Computed values

| Crystal | Space group | Case | Method | Remark | Result |
|---|---|---|---|---|---|
| LaSc3S4 | Pm-3m | +0.75% biaxial strain in the (001) plane | r²SCAN | - | ρ 4.085 g/cm^3; average nearest-neighbor distance 2.716 Å; shortest S–neighbor distance in the first coordination shell 2.716 Å; distance from S to its farthest first-shell neighbor 2.742 Å; lattice strain perpendicular to the (001) planes -0.187 % |
| hafnium vanadium niobium nitride Hf2VNbN4 | No. 156 | - | r²SCAN+rVV10 | - | electronic DOS in a window of about ±0.2 eV centered on the Fermi energy 0.306 states/eV per atom |
| hafnium niobium carbide Hf3NbC4 | No. 123 | - | HSE06 | - | E_form -0.97 eV/atom |
| ordered Mg0.5Hg0.5S | No. 156 | - | r²SCAN | - | CBM effective mass 0.15 mₑ |
| BaSrZnMoO6 | No. 216 | - | vdW-DF-C09 | - | E_form -2.81 eV/atom |
| copper sulfide CuS | No. 225 | - | r²SCAN | - | electronic DOS in a window of about ±0.4 eV centered on the Fermi energy 0.519 states/eV per atom; largest normal-mode wavenumber at the simulation cell's Brillouin-zone center 297.7 cm-1 |
| Mg2Sc2Ni | I4/mmm | +2% biaxial strain in the (001) plane | r²SCAN | - | lattice parameter a 3.270 Å; lattice constant c 19.13 Å; ρ 3.202 g/cm^3; average nearest-neighbor distance 2.886 Å; shortest Ni–neighbor distance in the first coordination shell 2.746 Å; distance from Ni to its farthest first-shell neighbor 2.746 Å |
| zinc hafnium oxide Zn2HfO4 | No. 12 | - | MACE-MPA-0 (machine-learned potential) | - | modulus of rigidity (Hill average) 41.57 GPa; Hill-averaged Young's modulus 112.1 GPa; νH 0.348; polycrystalline longitudinal elastic wave velocity vl 5.154 km s⁻¹; S-wave velocity of the polycrystalline material 2.488 km s⁻¹; Debye temperature from elastic constants 352.4 K |
| aluminum carbide Al2C | No. 164 | - | LDA | without LO-TO splitting | highest optical phonon frequency at Γ 611 cm-1 |
| AuZn2Ga intermetallic | No. 123 | - | HISS | doubtful | average Fermi velocity 12.52 10⁵ m/s |
| Ca2MgN2 | C2/m | -0.5% biaxial strain in the (001) plane | HSE06 | - | computed electronic band gap 1.17 eV |
| CoAl5 intermetallic | No. 47 | - | HSE06 | - | lowest zone-center optical phonon frequency (negative if imaginary) 111.7 cm-1 |
| tungsten niobium aluminum carbide WNb2AlC2 | No. 156 | - | TM | - | electronic DOS in a window of about ±0.4 eV centered on the Fermi energy 0.424 states/eV per atom |
| IrCu2Al3 intermetallic | No. 65 | - | vdW-DF3-opt2 | - | electronic DOS in a window of about ±0.2 eV centered on the Fermi energy 0.248 states/eV per atom |
| CsRb2At3 | P-3m1 | - | PBEsol | - | static k value 5.6 |
| V6Pd2CuAu | Amm2 | -1% uniaxial strain along [001] | r²SCAN | - | lowest zone-center optical phonon frequency (negative if imaginary) 74.23 cm-1 |